First-principles data

When Pd(NH₃)₄Cl₂·4NH₃ [P2₁/c, monoclinic] is calculated with r²SCAN+rVV10, the field gradient Vzz (Cl) is -0.86 ×10²¹ V/m², the field gradient's asymmetry (Cl) is 0.59, the quadrupole coupling size (Cl) is 1.70 MHz and the highest NQR line (Cl) is 0.896 MHz.
We ran r²SCAN on VIr2Al8 [Immm] and found that its field gradient Vzz (V) is 3.19 ×10²¹ V/m², its field gradient's asymmetry (V) is 0.79, its quadrupole coupling size (V) is 4.01 MHz and its highest NQR line (V) is 0.803 MHz.
We ran r²SCAN+U on Ni₂InSbO₆ [R3, rhombohedral] and found that its field gradient Vzz (In) is 4.72 ×10²¹ V/m², its field gradient's asymmetry (In) is 0.00, its quadrupole coupling size (In) is 88.1 MHz, its highest NQR line (In) is 14.7 MHz, its field gradient Vzz (Sb) is 1.89 ×10²¹ V/m² and its field gradient's asymmetry (Sb) is 0.00.
When LiTlCoF₆ [P4₂nm, tetragonal] is calculated with r²SCAN+U, the field gradient Vzz (Co) is -9.88 ×10²¹ V/m², the field gradient's asymmetry (Co) is 0.14, the quadrupole coupling size (Co) is 100 MHz and the highest NQR line (Co) is 21.5 MHz.
When Rb₂CuScBr₆ [Fm3̄m, cubic] is calculated with r²SCAN+rVV10, the field gradient Vzz (Rb) is 0.00 ×10²¹ V/m², the field gradient Vzz (Cu) is 0.00 ×10²¹ V/m², the field gradient Vzz (Sc) is 0.00 ×10²¹ V/m², the field gradient Vzz (Br) is 18.2 ×10²¹ V/m², the field gradient's asymmetry (Br) is 0.00 and the quadrupole coupling size (Br) is 136 MHz.
When Sc₂Ru₅SnB₂ [P4/mbm, tetragonal] is calculated with r²SCAN, the field gradient Vzz (Sc) is -2.07 ×10²¹ V/m², the field gradient's asymmetry (Sc) is 0.82, the quadrupole coupling size (Sc) is 11.0 MHz, the highest NQR line (Sc) is 2.19 MHz, the field gradient Vzz (Sn) is 11.2 ×10²¹ V/m² and the field gradient's asymmetry (Sn) is 0.00.
When Sc₃Zr₃FeSb₂ [P6̄2m, hexagonal] is calculated with r²SCAN, the field gradient Vzz (Sc) is -0.83 ×10²¹ V/m², the field gradient's asymmetry (Sc) is 0.35, the quadrupole coupling size (Sc) is 4.42 MHz, the highest NQR line (Sc) is 0.935 MHz, the field gradient Vzz (Zr) is 2.70 ×10²¹ V/m² and the field gradient's asymmetry (Zr) is 0.75.
We ran r²SCAN on Tl2GaCrO6 [C2/m] and found that its field gradient Vzz (Tl) is -24.9 ×10²¹ V/m², its field gradient's asymmetry (Tl) is 0.26, its field gradient Vzz (Ga) is 4.78 ×10²¹ V/m², its field gradient's asymmetry (Ga) is 0.03, its quadrupole coupling size (Ga) is 19.7 MHz and its highest NQR line (Ga) is 9.87 MHz.